r²SCAN gives La₃Rh₂AgIn₃ (space group P6̄2m) a mean atoms-in-molecules (AIM) basin volume for La of 22.6 Å³, a mean atoms-in-molecules (AIM) basin volume for Rh of 26.1 Å³, a mean atoms-in-molecules (AIM) basin volume for Ag of 22.9 Å³ and a mean atoms-in-molecules (AIM) basin volume for In of 24.4 Å³.

HSE06 predicts that KCo2SbCl8 (space group R-3) has a maximum absolute site-projected moment within Co spheres of 2.56 μB.

r²SCAN+rVV10 predicts that Na₂MoS₄ (space group P2₁/m) has an effective mass of electrons of 0.91 m_e.

r²SCAN+rVV10 gives La₂MgGaSe₅ (space group Cmc2₁) a mean atoms-in-molecules (AIM) basin volume for La of 22.2 Å³, a mean atoms-in-molecules (AIM) basin volume for Mg of 6.2 Å³, a mean atoms-in-molecules (AIM) basin volume for Ga of 14.3 Å³ and a mean atoms-in-molecules (AIM) basin volume for Se of 31.2 Å³.